the reaction BH3* → BH2* + H* on Mo(110) precovered with 6.2 Br per nm², 1.12 nm² cell
functional: harmonic transition-state theory on RPBE//rev-vdW-DF2
remark: any barrier to entering the layer is left out
log10 of the reactive sticking coefficient at 300 °C, neglecting site blocking by the layer: 0.0

the reaction NH3* → NH2* + H* on Ru(0001) precovered with 1.3 dmpd per nm², 1.59 nm² cell, dmpd: 2,4-dimethylpentadienyl
functional: harmonic transition-state theory on RPBE//rev-vdW-DF2
remark: any barrier to entering the layer is left out
log10 of the reactive sticking coefficient at 300 °C, neglecting site blocking by the layer: -9.1